Simulation summary

crystal & space group & case & theory & remark & result \\
\hline
tetragonal Mg$_{2}$Rh & I4/mmm & Vac$_\text{Mg}$[0] defect, 27-atom supercell & SG4 & - & density of states N(E) averaged over approximately E$_{F}$ ± 0.4 eV 0.396 states/eV per atom \\
tetragonal Ag$_{9}$Zn$_{2}$Ga & P4/mmm & - & r²SCAN & - & density of states N(E) averaged over approximately E$_{F}$ ± 0.4 eV 0.290 states/eV per atom \\
hexagonal MnSe & P6$_{3}$/mmc & (11-20) face, 7.5 Å thick & GGA-PBEsol & not the ground state & density of states N(E) averaged over approximately E$_{F}$ ± 0.4 eV 0.892 states/eV per atom; electron spin polarization in an energy window around E$_{F}$ 2.74 %; highest spin moment of any atom 3.638 Bohr magnetons \\
orthorhombic Mg$_{4}$La$_{2}$IrRh & Amm2 & Ca$_\text{Mg}$ defect (next to 2 Ir, 5 La, 4 Mg and 1 Rh), site fraction 1/12 & HSE & - & density of states N(E) averaged over approximately E$_{F}$ ± 0.4 eV 0.513 states/eV per atom \\
Y2Co3Ge & R-3m & Zr substituting for Y, 1 in 8 & rev-vdW-DF2 & - & density of states N(E) averaged over approximately E$_{F}$ ± 0.4 eV 1.061 states/eV per atom \\
trigonal Nb$_{10}$Sn$_{7}$ & P-31m & - & r²SCAN & - & density of states N(E) averaged over approximately E$_{F}$ ± 0.4 eV 0.603 states/eV per atom \\
triclinic Pd$_{3}$Ag$_{7}$ & P-1 & - & r2SCAN-L & - & density of states N(E) averaged over approximately E$_{F}$ ± 0.4 eV 0.290 states/eV per atom \\
NiAs-type CoSb & - & - & TM & - & density of states N(E) averaged over approximately E$_{F}$ ± 0.4 eV 0.707 states/eV per atom \\
tetragonal YPd$_{3}$Ga$_{4}$ & P4/mmm & - & r2SCAN+D3(BJ) & - & density of states N(E) averaged over approximately E$_{F}$ ± 0.4 eV 0.444 states/eV per atom \\
rhombohedral EuRh$_{3}$B & R-3m & - & r²SCAN & doubtful: the run may have ended in a false, metastable or unconverged electronic or spin state & density of states N(E) averaged over approximately E$_{F}$ ± 0.4 eV 1.433 states/eV per atom; electron spin polarization in an energy window around E$_{F}$ 66.08 %; highest spin moment of any atom 6.557 Bohr magnetons \\
monoclinic Ag$_{3}$Cu$_{2}$Al$_{5}$ & Cm & Ag$_\text{Al}$[0] defect (next to 5 Ag, 6 Al and 1 Cu), 30-atom supercell & HSE & - & density of states N(E) averaged over approximately E$_{F}$ ± 0.4 eV 0.202 states/eV per atom \\
monoclinic CaMg$_{2}$Zn$_{9}$ & C2/m & Vac$_\text{Mg}$[0] defect, 36-atom supercell & BEEF-vdW & - & density of states N(E) averaged over approximately E$_{F}$ ± 0.4 eV 0.289 states/eV per atom \\